First-principles data

compound, system, functional, remark, result
"C adatom on CsCl-type RuAl(110), one per surface cell", 101 Å² surface cell, r2SCAN, -, mean Ru-C nearest-neighbour distance for bonds between added atoms and the substrate 1.84 angstrom
zircon-type hafnium silicate, "vacant Hf site (Va_Hf), net spin 1 μB at charge +1 and 0 μB at charge 0", DD-r2SCAN + one-dimensional multiphonon theory with HSE06 coupling, "the carrier changes its orbital on the way; from an extrapolated curve; near or past the s-wave limit, so it only shows fast capture; such values missed their lab check badly, and real capture can be far faster", direct MPE hole capture cross section at room temperature (initial charge 0) 2.5e-14 cm²